First-principles data

At the DFT (LDA) level, CaMnCr4Se8 in F-43m (+0.5% uniaxial strain along [111]) shows a magnetic moment of 1.21 Bohr magnetons per atom.

According to M05, La2Br4ICl in Amm2 (+3.6% shear strain between [010] and [100]) has a calculated electronic band gap of 4.35 eV.

According to PET-MAD-S 1.6+D3(BJ) (machine-learned potential), tetragonal FrAgHgS₂ in I-4m2, #119 has a bulk modulus B0 of 32 GPa.

According to optB86b-vdW, hexagonal V₄ZnAlC₂ in P-6m2, #187 has a formation energy of -0.48 eV/atom.

According to B1WC, monoclinic MgBi₂S₆ in C2/m, #12 has a calculated min. direct gap of 1.457 eV.

According to DFT-r2SCAN, monoclinic Sc₄Mn₅RuSn₂ in C2/m, #12 has an average distance from Ru to its 8 nearest neighbors of 2.808 angstrom and an average distance from Mn to its 8 nearest neighbors of 2.864 angstrom.

According to r²SCAN+rVV10, tetragonal InGaS₂ in I4/mcm, #140 has a volume per atom of 22.5 Å³ per atom.

At the HSE12s+SOC level, NbCoGe in P63mc shows a volume per atom of 14.1 Å³ per atom.

At the PET-OMAD-S (machine-learned potential) level, L12 TiRh₃ (remark: without LO-TO splitting) shows a highest phonon wavenumber at q = 0 (without LO–TO splitting) of 222 cm⁻¹.

At the PET-OMat-S (machine-learned potential) level, tetragonal HfTiMnAu in P4mm, #99 shows a volume per atom of 16.4 Å³ per atom.

According to DFT-PBEsol, tetragonal InHCl in I4/mmm, #139 (at 4 GPa) has a calculated min. direct gap of 2.377 eV.

According to DFT-r2SCAN, GdMoN3 in Cmcm has a volume per atom of 13.9 Å³ per atom.